Computed values

Compound	System	Theory	Remark	Pressure coefficient of the (0/-1) transition level relative to the valence band maximum [meV/GPa]	Pressure coefficient of EC − ε(0/-1) [meV/GPa]
rhombohedral lanthanum aluminum oxide	substitutional Sr impurity at the La site, lowest formation energy configuration for each q	DD-r2SCAN	rough, as the host's stress is far from linear; not checked against measurements	-4	-5